DFT results

r2SCAN ΔSCF predicts that a Ga atom (neighbours O at 1.80, 1.87 and 1.94 Å; H at 1.61 Å; nearest metal Ga at 3.19 Å; 1.61 Å from the defect) at an O vacancy holding two H (charge +2; as one H on metal and a hydroxyl; the missing O was bonded to 2 Ga and 1 Zn; nearest metals Ga at 1.8 Å, Zn at 2.2 Å, Ga at 2.9 Å, Zn at 3.1 Å and Ga at 3.2 Å) in amorphous Ga-Zn mixed oxide with a molar Ga-to-Zn ratio of 1:1 (remark: not checked against measurements; a learned potential made the glass; without the cell's charged background, about 0.2 eV higher per unit of positive charge) has a core-level Ga 2p binding-energy shift (relative to its element's mean in the defect-free film) of 0.48 eV.